DFT results

With HSE06, we obtain for C on O's site in Dy2O3 (space group Ia-3) a 0–0 transition energy for electron capture starting from charge state +3 of 2.87 eV, a Franck-Condon shift d$_{FC}$ for capture of an electron by a center of charge +3 of 1.71 eV, a luminescence band maximum for radiative capture of an electron by the defect with charge +3 of 1.16 eV and an emission linewidth at 300 K for electron capture by the +3 charge state of 0.74 eV.
With HSE06, we obtain for nitrogen at the tellurium position in ordered Hg$_{0.125}$Cd$_{0.875}$Te (space group F$\bar{4}$3m) (16e site (0.38, 0.38, 0.38)) an acceptor level (0/-) above E$_{v}$ of 0.06 eV and an acceptor level (0/-) below E$_{c}$ of 1.22 eV.